When YCoO3 (Pnma) (at 300 K) is calculated with r2SCAN+U, the phonon thermal conductivity is 11 W m-1 K-1, the monoisotopic lattice thermal conductivity is 11 W m-1 K-1, the lattice thermal conductivity at a grain size of 100 nm is 6.7 W m-1 K-1, the thermal diffusivity of the lattice is 3.6 mm²/s, the C_V per unit volume is 3.01 MJ/(m³ K) and the heat-capacity-weighted relative anharmonic linewidth (% of phonon frequency) is 1.2.
When Zn2NCl (Pna21) is calculated with DFT-r2SCAN (remark: has imaginary modes; without LO-TO splitting), the highest Γ-point phonon frequency is 726 cm⁻¹.